Calculated properties

[r²SCAN] amorphous InGaZnO4, Zn atom (bonded to 3 O; to 4 O without the defect; 2.58 Å from the defect) at an O vacancy holding one H (charge +1; as H on metal; the missing O was bonded to 2 In, 1 Ga and 1 Zn; nearest metals Ga at 1.7 Å, In at 2.4 Å, Zn at 2.6 Å, In at 2.8 Å and Zn at 3.2 Å) (remark: not checked against measurements; a learned potential made the glass; without the cell's charged background, about 0.2 eV higher per unit of positive charge; with the core hole its sign may differ): ΔEB(Zn 1s, initial state) with respect to the pristine-film Zn average = 0.69 eV, Zn 1s BE shift (initial state only, same atom, defective minus pristine) = 0.90 eV